First-principles data

Crystal & Space group & Case & Theory & Remark & Result & expt. \\
\hline
GeSi5N8 & R-3m & - & HSE06+D3(BJ) & - & calculated widest band gap in the vicinity of the Fermi level 3.813 eV; calculated HOMO-LUMO gap 3.813 eV & - \\
fluorite-type AuGa$_{2}$ & - & (111) facet, 7.0 Å film & PBEsol+D3 & - & electronic DOS in a window of about ±0.2 eV centered on the Fermi energy 0.402 states/eV per atom & - \\
Te-I & - & (0001) facet, 7.9 Å film & PBEsol & - & electron work function 4.96 eV & Te (P3121): work function = 4.73 eV (thermal work function) \\
trigonal ordered GaSe$_{0.5}$S$_{0.5}$ & P$\bar{3}$m1, No. 164 & - & PBE+D3(BJ) & - & ΔH$_{f}$ -0.63 eV atom⁻¹ & - \\
rock-salt ZrN & - & (110) facet, 9.7 Å film & PBE & - & electron work function 2.81 eV & ZrN (Fm-3m): work function = 3.9 eV \\
trigonal AuCuSn$_{2}$ & P$\bar{3}$m1, No. 164 & - & PET-MAD-S 1.6 (machine-learned potential) & - & B$_{0}$ 83 GPa & - \\
monoclinic ordered HfSe$_{1.5}$S$_{1.5}$ & Pm, No. 6 & isolated sheet, 1 layer & PBE+D3(BJ) & doubtful & ionization energy 5.61 eV & - \\
α-Ga$_{2}$O$_{3}$ & R$\bar{3}$c, No. 167 & neutral $\mathrm{V_{O}}$ center, 40-atom cell, Ga-rich & PBE & - & E$_{f}$ 1.49 eV & - \\
orthorhombic GaAl$_{5}$As$_{6}$ & Pmm2, No. 25 & - & r²SCAN+D3(BJ) & - & average volume per atom 22.6 Å^3/atom & - \\
orthorhombic MgTiN$_{2}$ & Pnma, No. 62 & (001) facet, 7.1 Å film & PBE & - & avg. NN distance r$_{NN}$ 1.950 Å; z$_{max}$ − z$_{min}$ of the slab's atomic positions 5.480 Å; shortest interatomic distance 1.812 Å & - \\
rhombohedral InGa$_{2}$AlAs$_{4}$ & R3m, No. 160 & (11$\bar{2}$0) facet, 6.2 Å film & AM05 & - & ionization energy 4.98 eV & - \\
orthorhombic TiTaSi$_{4}$ & F222, No. 22 & neutral $\mathrm{Ti_{Ta}}$ center, 36-atom cell & r²SCAN & - & electronic DOS in a window of about ±0.4 eV centered on the Fermi energy 0.259 states/eV per atom & - \\
triclinic InAlSO$_{2}$ & P1, No. 1 & - & WC & - & calculated band gap 1.25 eV & - \\
rhombohedral BiSbSeTe$_{2}$ & R3m, No. 160 & - & PBE0@PBE & - & calculated band gap 0.50 eV & - \\
trigonal SrCdAlSi$_{2}$ & P3m1, No. 156 & (11$\bar{2}$0) facet, 8.6 Å film & PBE & - & electronic DOS in a window of about ±0.2 eV centered on the Fermi energy 0.689 states/eV per atom & - \\
triclinic CaGe$_{2}$O$_{5}$ & P$\bar{1}$, No. 2 & neutral $\mathrm{V_{Ge}}$ center (site 3 of 3), 32-atom cell & r²SCAN & - & calculated widest band gap in the vicinity of the Fermi level 2.208 eV; calculated HOMO-LUMO gap 0.000 eV & - \\
L12 FeNi3 & Pm-3m & (111) surface, 4.0 Å film & PBEsol & - & avg. NN distance r$_{NN}$ 2.387 Å; z$_{max}$ − z$_{min}$ of the slab's atomic positions 1.954 Å; shortest interatomic distance 2.387 Å & - \\
Ti2GeSi3 & P2/c & (010) surface, 8.3 Å film & PBEsol & - & avg. NN distance r$_{NN}$ 2.526 Å; z$_{max}$ − z$_{min}$ of the slab's atomic positions 7.342 Å; shortest interatomic distance 2.503 Å & - \\
trigonal MoSSe$_{3}$V & No. 156 & phosphorus-on-selenium substitution (P$_\text{Se}$) (site 1 of 3), -1% equibiaxial strain parallel to (0001), P doping level 16.7% & LDA & - & electronic DOS in a window of about ±0.4 eV centered on the Fermi energy 0.273 states/eV per atom; net μ$_{spin}$ per cell 0.001 μB; largest local spin magnetic moment μ$_{spin}$ 0.000 μB; spin polarization P close to the Fermi level -11.22 % & - \\
tetragonal ordered AlAs$_{0.5}$Sb$_{0.5}$ & P$\bar{4}$m2, No. 115 & neutral $\mathrm{H_{i}}$ center, 32-atom cell & PBEsol & doubtful: the moment doesn't fit the electron count, so bands are partly filled on this k-mesh & net μ$_{spin}$ per cell 0.851 μB; largest local spin magnetic moment μ$_{spin}$ 0.132 μB & - \\
tetragonal KCoMnAs$_{2}$ & I$\bar{4}$m2, No. 119 & (100) facet, 5.7 Å film & PBEsol & - & electronic DOS in a window of about ±0.2 eV centered on the Fermi energy 0.504 states/eV per atom; largest local spin magnetic moment μ$_{spin}$ 2.965 μB & - \\
Pb4HfZrTi2O12 & I4mm & - & PBE & doubtful & m$_{e}$* 0.92 m_e & - \\
orthorhombic Pd$_{2}$GaSb & Pmn2$_{1}$, No. 31 & (100) facet, 7.5 Å film & revPBE & - & electron work function 4.30 eV & - \\
hexagonal LiIO$_{3}$ & - & neutral $\mathrm{V_{I}}$ center, 30-atom cell & PBE & - & net μ$_{spin}$ per cell 1 μB; largest local spin magnetic moment μ$_{spin}$ 0.340 μB & - \\
BN & F-43m & (110) surface, 5.1 Å film & LDA & doubtful: it includes the strain energy of another functional's geometry & surface formation energy 3.32 J m⁻² & - \\
monoclinic InGaSSe & Cm, No. 8 & - & rev-vdW-DF2 & - & average volume per atom 25.8 Å^3/atom & - \\
orthorhombic ordered NbAl$_{2.5}$Ga$_{0.5}$ & C222, No. 21 & - & PBE & - & electronic DOS in a window of about ±0.4 eV centered on the Fermi energy 0.168 states/eV per atom; energy relative to the composition-weighted average of NbGa$_{3}$ and NbAl$_{3}$ in their I4/mmm forms 0.356 meV atom⁻¹ & - \\
tetragonal ordered Hf$_{0.5}$Ti$_{0.5}$N & P4/mmm, No. 123 & (110) facet, 4.4 Å film & PBE & - & electronic DOS in a window of about ±0.2 eV centered on the Fermi energy 0.520 states/eV per atom & - \\
Tl3AsSe3 & R3m & (11-20) surface, 14.6 Å film & PBEsol & - & avg. NN distance r$_{NN}$ 2.676 Å; z$_{max}$ − z$_{min}$ of the slab's atomic positions 13.53 Å; shortest interatomic distance 2.378 Å & - \\
cubic Sr$_{2}$LaIn & Fm$\bar{3}$m, No. 225 & - & PBE & doubtful: the cell and its end members may not have kept one structure & energy relative to the composition-weighted average of Sr$_{3}$In and La$_{3}$In in their Fm$\bar{3}$m forms 177.8 meV atom⁻¹ & - \\
AlN & - & (10$\bar{1}$0) facet, 10.8 Å film & PBE & - & E$_{vac}$ − E$_{CBM}$ 2.95 eV & AlN (wurtzite, P63mc): electron affinity = 1.9 eV (298 K) \\
rhombohedral SbBr$_{3}$ & R$\bar{3}$, No. 148 & isolated sheet, 2 layers & PBE0@PBE & - & E$_{vac}$ − E$_{CBM}$ 3.32 eV & - \\